Computed values

Task: estimate the PBEsol on HSE06 geometries result for La on Zr's site next to La on Zr's site in monoclinic ZrO2 (space group P21/c) (charge -1, spin 1/2, about C1 symmetry, nucleus: Zr with 7 O at 2.07 to 2.20 Å, 2.18 Å from the atom with the most spin) (remark: this charge is never the stable one; the isotropic part lacks core polarization).
Answer: axial hyperfine parameter b of ⁹¹Zr (defined by A∥ = a + 2b) -0.41 MHz

Task: estimate the HSE06 hybrid DFT result for a complex of a W dopant on a Hf site and a Sr dopant on a Hf site in ordered Hf<sub>0.5</sub>Zr<sub>0.5</sub>O<sub>2</sub> (space group #7) (polar orthorhombic phase, Hf and Zr in alternate (001) planes, charge +1, spin 1/2, about C1 symmetry, nucleus: Zr with 7 O at 2.02 to 2.33 Å, 2.1 Å from the atom with the most spin) (remark: this charge is never the stable one; the isotropic part lacks core polarization).
Answer: axial hyperfine parameter b of ⁹¹Zr (defined by A∥ = a + 2b) 0.87 MHz